| Compound | Space group | Method | Result |
|---|---|---|---|
| trigonal BaCaGa₂Al₂ | P3̄m1 | r²SCAN | electron occupation of the 3p subshell per aluminum atom 2.4; occupied Al 3p band center relative to the Fermi level -2.26 eV |
| LaAcCuS4 | P21/m | r²SCAN | electron occupation of the 5d subshell per lanthanum atom 1.8; electron occupation of the 4f subshell per lanthanum atom 0.2; occupied La 4f band center relative to the Fermi level -2.09 eV; electron occupation of the 3d subshell per copper atom 9.6; occupied Cu 3d band center relative to the Fermi level -2.68 eV; electron occupation of the 6d subshell per actinium atom 1.8 |
| CaFe2O4-type strontium indate | - | r²SCAN | electron occupation of the 5s subshell per indium atom 0.6; centroid of the occupied In 5s PDOS (E_VBM = 0) -4.33 eV; electron occupation of the 5p subshell per indium atom 0.7; centroid of the occupied In 5p PDOS (E_VBM = 0) -2.52 eV; electron occupation of the 2p subshell per oxygen atom 5.0; centroid of the occupied O 2p PDOS (E_VBM = 0) -1.57 eV |
| BaEuAu2 | Pmn21 | r²SCAN | electron occupation of the 5p subshell per barium atom 6.0; occupied Ba 5p band center relative to the Fermi level -14.21 eV; electron occupation of the 5d subshell per europium atom 1.7; occupied Eu 5d band center relative to the Fermi level -2.70 eV; electron occupation of the 4f subshell per europium atom 6.9; occupied Eu 4f band center relative to the Fermi level -0.41 eV |
| monoclinic K₃Pr₂HoTe₆ | C2/m | r²SCAN+rVV10 | electron occupation of the 5p subshell per tellurium atom 4.8; centroid of the occupied Te 5p PDOS (E_VBM = 0) -1.58 eV |
| monoclinic GeP₄ | P2₁/c | r²SCAN | electron occupation of the 4s subshell per germanium atom 1.8; occupied Ge 4s band center relative to the Fermi level -7.73 eV; electron occupation of the 4p subshell per germanium atom 2.1; occupied Ge 4p band center relative to the Fermi level -5.05 eV; electron occupation of the 3p subshell per phosphorus atom 3.4; occupied P 3p band center relative to the Fermi level -5.30 eV |
| hexagonal Zr₆FePd₂ | P6̄2m | r²SCAN | electron occupation of the 4d subshell per zirconium atom 3.1; occupied Zr 4d band center relative to the Fermi level -1.68 eV; electron occupation of the 3d subshell per iron atom 7.0; occupied Fe 3d band center relative to the Fermi level -1.87 eV; electron occupation of the 4d subshell per palladium atom 9.2; occupied Pd 4d band center relative to the Fermi level -3.62 eV |
| monoclinic Rb₆ZnFeO₅ | Cm | r²SCAN+U | electron occupation of the 2p subshell per oxygen atom 5.3; centroid of the occupied O 2p PDOS (E_VBM = 0) -1.82 eV |
| monoclinic LiBaB₃S₆ | Cc | r²SCAN | electron occupation of the 5p subshell per barium atom 6.0; centroid of the occupied Ba 5p PDOS (E_VBM = 0) -11.83 eV; electron occupation of the 2p subshell per boron atom 2.3; electron occupation of the 3p subshell per sulfur atom 4.6; centroid of the occupied S 3p PDOS (E_VBM = 0) -2.19 eV |
| cubic NbCoNiZn | F4̄3m | r²SCAN | electron occupation of the 4d subshell per niobium atom 4.7; occupied Nb 4d band center relative to the Fermi level -2.86 eV; electron occupation of the 3d subshell per cobalt atom 7.8; occupied Co 3d band center relative to the Fermi level -2.43 eV; electron occupation of the 3d subshell per nickel atom 8.8; occupied Ni 3d band center relative to the Fermi level -2.59 eV |
| olivine LiInGeO₄ | - | r²SCAN | electron occupation of the 5s subshell per indium atom 0.5; centroid of the occupied In 5s PDOS (E_VBM = 0) -4.72 eV; electron occupation of the 5p subshell per indium atom 0.7; centroid of the occupied In 5p PDOS (E_VBM = 0) -3.05 eV; electron occupation of the 4s subshell per germanium atom 0.6; centroid of the occupied Ge 4s PDOS (E_VBM = 0) -6.45 eV |
| tetragonal La₂IrPd₃Ga₄ | P4̄m2 | r²SCAN | electron occupation of the 5d subshell per lanthanum atom 2.0; occupied La 5d band center relative to the Fermi level -2.62 eV; electron occupation of the 4f subshell per lanthanum atom 0.2; occupied La 4f band center relative to the Fermi level -1.92 eV; electron occupation of the 5d subshell per iridium atom 8.1; occupied Ir 5d band center relative to the Fermi level -2.73 eV |
| trigonal Ca₂MgIn₆ | P3̄m1 | r²SCAN | electron occupation of the 5s subshell per indium atom 1.3; occupied In 5s band center relative to the Fermi level -5.28 eV; electron occupation of the 5p subshell per indium atom 2.4; occupied In 5p band center relative to the Fermi level -2.71 eV |
| orthorhombic CrAmO₃ | Pnma | r²SCAN+U | electron occupation of the 3d subshell per chromium atom 4.1; centroid of the occupied Cr 3d PDOS (E_VBM = 0) -3.41 eV; electron occupation of the 6d subshell per americium atom 1.1; centroid of the occupied Am 6d PDOS (E_VBM = 0) -4.94 eV; electron occupation of the 5f subshell per americium atom 6.3; centroid of the occupied Am 5f PDOS (E_VBM = 0) -0.93 eV |
| orthorhombic CoIr | Pnma | r²SCAN | electron occupation of the 3d subshell per cobalt atom 7.7; occupied Co 3d band center relative to the Fermi level -2.74 eV; electron occupation of the 5d subshell per iridium atom 7.9; occupied Ir 5d band center relative to the Fermi level -3.87 eV |
| tetragonal ScInSn₂ | P4/mmm | r²SCAN | electron occupation of the 5s subshell per tin atom 1.5; occupied Sn 5s band center relative to the Fermi level -7.03 eV; electron occupation of the 5p subshell per tin atom 2.7; occupied Sn 5p band center relative to the Fermi level -2.81 eV |
| orthorhombic Nb₂Ru₅Ge | Pbam | r²SCAN | electron occupation of the 4p subshell per germanium atom 2.8; occupied Ge 4p band center relative to the Fermi level -4.15 eV |
| orthorhombic C₆H₃Br₃N₂ | Pca2₁ | r²SCAN+rVV10 | electron occupation of the 2p subshell per carbon atom 2.6; centroid of the occupied C 2p PDOS (E_VBM = 0) -5.01 eV; electron occupation of the 1s subshell per hydrogen atom 0.6; centroid of the occupied H 1s PDOS (E_VBM = 0) -6.94 eV; electron occupation of the 2p subshell per nitrogen atom 3.3; centroid of the occupied N 2p PDOS (E_VBM = 0) -5.03 eV |
| orthorhombic LaMoN₃ | Ama2 | r²SCAN | electron occupation of the 5d subshell per lanthanum atom 1.3; centroid of the occupied La 5d PDOS (E_VBM = 0) -2.72 eV; electron occupation of the 4f subshell per lanthanum atom 0.2; centroid of the occupied La 4f PDOS (E_VBM = 0) -1.47 eV; electron occupation of the 4d subshell per molybdenum atom 3.8; centroid of the occupied Mo 4d PDOS (E_VBM = 0) -3.72 eV |
| La5Ga3 | I4/mcm | r²SCAN | electron occupation of the 4p subshell per gallium atom 2.2; occupied Ga 4p band center relative to the Fermi level -1.20 eV |
| W6AlSi | Pm-3 | r²SCAN | electron occupation of the 5d subshell per tungsten atom 5.1; occupied W 5d band center relative to the Fermi level -3.27 eV; electron occupation of the 3p subshell per aluminum atom 2.4; occupied Al 3p band center relative to the Fermi level -4.07 eV; electron occupation of the 3p subshell per silicon atom 2.9; occupied Si 3p band center relative to the Fermi level -4.87 eV |
| orthorhombic CaLa₂Cu₂Zn₂Si₄ | Immm | r²SCAN | electron occupation of the 5d subshell per lanthanum atom 2.4; occupied La 5d band center relative to the Fermi level -2.81 eV; electron occupation of the 4f subshell per lanthanum atom 0.2; occupied La 4f band center relative to the Fermi level -1.89 eV; electron occupation of the 3d subshell per copper atom 9.7; occupied Cu 3d band center relative to the Fermi level -3.51 eV |
| orthorhombic Ni₃Cu₃Zn₂ | Pmmm | r²SCAN | electron occupation of the 3d subshell per nickel atom 9.0; occupied Ni 3d band center relative to the Fermi level -1.47 eV; electron occupation of the 3d subshell per copper atom 9.8; occupied Cu 3d band center relative to the Fermi level -3.04 eV; electron occupation of the 3d subshell per zinc atom 10; occupied Zn 3d band center relative to the Fermi level -7.34 eV |
| YSc2Ga9 | P4/mmm | r²SCAN | electron occupation of the 4p subshell per gallium atom 2.0; occupied Ga 4p band center relative to the Fermi level -3.66 eV |
| hexagonal vanadium arsenide | P6̄m2 | r²SCAN | electron occupation of the 3d subshell per vanadium atom 4.1; occupied V 3d band center relative to the Fermi level -1.82 eV; electron occupation of the 4s subshell per arsenic atom 1.6; occupied As 4s band center relative to the Fermi level -11.58 eV; electron occupation of the 4p subshell per arsenic atom 3.6; occupied As 4p band center relative to the Fermi level -3.80 eV |
| RbSn2VF8 | P-1 | r²SCAN+U+rVV10 | electron occupation of the 3d subshell per vanadium atom 2.9; centroid of the occupied V 3d PDOS (E_VBM = 0) -2.37 eV; electron occupation of the 2p subshell per fluorine atom 5.6; centroid of the occupied F 2p PDOS (E_VBM = 0) -4.79 eV |
| monoclinic SrCa₂LaS₄ | P2/m | r²SCAN | electron occupation of the 5d subshell per lanthanum atom 2.1; electron occupation of the 4f subshell per lanthanum atom 0.2; occupied La 4f band center relative to the Fermi level -3.64 eV; electron occupation of the 3p subshell per sulfur atom 5.2; occupied S 3p band center relative to the Fermi level -4.44 eV |
| tetragonal Ni₅Zn₂Ge | I4/mmm | r²SCAN | electron occupation of the 4p subshell per germanium atom 3.2; occupied Ge 4p band center relative to the Fermi level -4.88 eV |
| monoclinic PtTe₅ | C2/m | r²SCAN+rVV10 | electron occupation of the 5d subshell per platinum atom 8.8; occupied Pt 5d band center relative to the Fermi level -4.12 eV; electron occupation of the 5s subshell per tellurium atom 1.9; occupied Te 5s band center relative to the Fermi level -11.74 eV; electron occupation of the 5p subshell per tellurium atom 4.0; occupied Te 5p band center relative to the Fermi level -3.62 eV |
| tetragonal La₂CoN₂ | I4/mmm | r²SCAN | electron occupation of the 5d subshell per lanthanum atom 1.7; occupied La 5d band center relative to the Fermi level -2.87 eV; electron occupation of the 4f subshell per lanthanum atom 0.2; occupied La 4f band center relative to the Fermi level -2.53 eV; electron occupation of the 3d subshell per cobalt atom 7.5; occupied Co 3d band center relative to the Fermi level -2.65 eV |
| KZnBr3·2H2O | P21/c | r²SCAN | electron occupation of the 3p subshell per potassium atom 6.0; centroid of the occupied K 3p PDOS (E_VBM = 0) -11.58 eV; electron occupation of the 3d subshell per zinc atom 10; centroid of the occupied Zn 3d PDOS (E_VBM = 0) -4.99 eV; electron occupation of the 2p subshell per oxygen atom 5.0; centroid of the occupied O 2p PDOS (E_VBM = 0) -4.68 eV |
| rhombohedral Ca₂Pd₁₅Ag₂ | R3̄m | r²SCAN | electron occupation of the 4d subshell per palladium atom 9.4; occupied Pd 4d band center relative to the Fermi level -2.49 eV; electron occupation of the 4d subshell per silver atom 9.9; occupied Ag 4d band center relative to the Fermi level -4.24 eV |